Calculated properties

- LuMgNO (P4/mmm), +1% biaxial strain in the (110) plane: PBEsol lowest Γ-point phonon frequency excluding acoustic modes (imaginary reported as negative) 121.3 cm⁻¹
- rhombohedral Zn4Cd2S5Se (No. 160): HSE06 lowest Γ-point phonon frequency excluding acoustic modes (imaginary reported as negative) 30.76 cm⁻¹
- cubic AlLiK2H6 (No. 225), +1.6% (001) biaxial strain: r2SCAN lowest Γ-point phonon frequency excluding acoustic modes (imaginary reported as negative) 147.7 cm⁻¹, average ε_∞ 3.245, zero-frequency electronic refractive index (directional average) 1.802, n_e − n_o -0.014
- CsIrSe2 (P63/mmc): B3LYP lowest Γ-point phonon frequency excluding acoustic modes (imaginary reported as negative) 28.46 cm⁻¹
- triclinic HfSnSiGeO7 (No. 1): MACE-MPA-0 (machine-learned potential) lowest Γ-point phonon frequency excluding acoustic modes (imaginary reported as negative) 56.53 cm⁻¹
- AgNCO (Cmcm), +1.6% biaxial strain in the (010) plane: LDA (remark: doubtful: it relaxed to a cell whose proportions differ from the given one's by over 8%) lowest Γ-point phonon frequency excluding acoustic modes (imaginary reported as negative) 22.05 cm⁻¹
- tetragonal Ni2TaSi2 (No. 139): PBEsol lowest Γ-point phonon frequency excluding acoustic modes (imaginary reported as negative) 136.3 cm⁻¹
- tetragonal Al3P2Sb (No. 119): LDA lowest Γ-point phonon frequency excluding acoustic modes (imaginary reported as negative) 83.35 cm⁻¹
- trigonal Mo2W2ZrC5 (No. 156): MACE-MPA-0 (machine-learned potential) lowest Γ-point phonon frequency excluding acoustic modes (imaginary reported as negative) 64.90 cm⁻¹
- cubic GaCo4Ti (No. 216): SevenNet-0 (machine-learned potential) lowest Γ-point phonon frequency excluding acoustic modes (imaginary reported as negative) 39.20 cm⁻¹
- hexagonal SnCu3 (No. 194): HSE06 lowest Γ-point phonon frequency excluding acoustic modes (imaginary reported as negative) 87.07 cm⁻¹
- cubic IrCdRbH6 (No. 216): HSE06 lowest Γ-point phonon frequency excluding acoustic modes (imaginary reported as negative) -49.76 cm⁻¹
- SnSiO4 (P-421m): PBEsol lowest Γ-point phonon frequency excluding acoustic modes (imaginary reported as negative) 146.1 cm⁻¹
- rhombohedral Al3In2N3P2 (No. 160): PET-OMAD-S (machine-learned potential) lowest Γ-point phonon frequency excluding acoustic modes (imaginary reported as negative) 45.27 cm⁻¹
- orthorhombic In2CrSbO8 (No. 65): SevenNet-0 (machine-learned potential) lowest Γ-point phonon frequency excluding acoustic modes (imaginary reported as negative) 76.52 cm⁻¹
- rhombohedral ZnCs4Sb2 (No. 166): HSE06 lowest Γ-point phonon frequency excluding acoustic modes (imaginary reported as negative) 20.47 cm⁻¹
- orthorhombic Cd2Be2STe3 (No. 25): r2SCAN lowest Γ-point phonon frequency excluding acoustic modes (imaginary reported as negative) 28.32 cm⁻¹
- indium nitride: PET-MAD-S 1.6 (machine-learned potential) lowest Γ-point phonon frequency excluding acoustic modes (imaginary reported as negative) 87.07 cm⁻¹
- BaIn2PbO6 (R-3): r2SCAN lowest Γ-point phonon frequency excluding acoustic modes (imaginary reported as negative) 68.54 cm⁻¹
- triclinic VNbCuO6 (No. 1): SevenNet-l3i5 (machine-learned potential) lowest Γ-point phonon frequency excluding acoustic modes (imaginary reported as negative) 87.90 cm⁻¹
- rhombohedral BiInTe2 (No. 166): PBEsol lowest Γ-point phonon frequency excluding acoustic modes (imaginary reported as negative) 55.04 cm⁻¹
- hexagonal PbFe3Ge2 (No. 187): r2SCAN lowest Γ-point phonon frequency excluding acoustic modes (imaginary reported as negative) 92.12 cm⁻¹
- monoclinic TaSi4C5 (No. 8): PET-OMat-S (machine-learned potential) lowest Γ-point phonon frequency excluding acoustic modes (imaginary reported as negative) 67.70 cm⁻¹
- orthorhombic Zn4CdSe4Te (No. 44): PET-MAD-S 1.6 (machine-learned potential) lowest Γ-point phonon frequency excluding acoustic modes (imaginary reported as negative) 35.28 cm⁻¹, average κ_L at 300 K 6.645 W/m-K, average κ_L at 300 K (isotopically pure) 6.865 W/m-K
- alpha-magnesium sesquicarbide, -3.6% (001) biaxial strain: PBEsol lowest Γ-point phonon frequency excluding acoustic modes (imaginary reported as negative) 98.24 cm⁻¹, average ε_∞ 5.673, zero-frequency electronic refractive index (directional average) 2.382
- NiAs-type AlAs (P63/mmc): PBEsol lowest Γ-point phonon frequency excluding acoustic modes (imaginary reported as negative) 156.5 cm⁻¹
- orthorhombic CoIrMoW (No. 47), (001) plane strained biaxially by +2.4%, remaining dimensions unchanged: r2SCAN lowest Γ-point phonon frequency excluding acoustic modes (imaginary reported as negative) 107.0 cm⁻¹
- rhombohedral magnesium nitride (No. 167), at a pressure of 16 GPa: r2SCAN lowest Γ-point phonon frequency excluding acoustic modes (imaginary reported as negative) 247.0 cm⁻¹, average κ_L at 300 K 26.16 W/m-K, lattice contribution to the thermal conductivity normal to the c axis at 300 K 25.63 W/m-K, c-axis lattice thermal conductivity at 300 K 27.21 W/m-K, average κ_L at 300 K (isotopically pure) 27.49 W/m-K
- tetragonal cupric oxide (No. 131): vdW-DF-cx lowest Γ-point phonon frequency excluding acoustic modes (imaginary reported as negative) 152.2 cm⁻¹
- rhombohedral Sc4Sr3O9 (No. 148): MACE-MPA-0 (machine-learned potential) lowest Γ-point phonon frequency excluding acoustic modes (imaginary reported as negative) -133.6 cm⁻¹
- rhombohedral CrYF6 (No. 148), -1.5% (0001) biaxial strain: PBE0 lowest Γ-point phonon frequency excluding acoustic modes (imaginary reported as negative) 41.73 cm⁻¹
- rhombohedral SnInCu2Sb2 (No. 160), cell parameters taken from Au2InSnSb2: PET-OMat-S (machine-learned potential) lowest Γ-point phonon frequency excluding acoustic modes (imaginary reported as negative) 37.54 cm⁻¹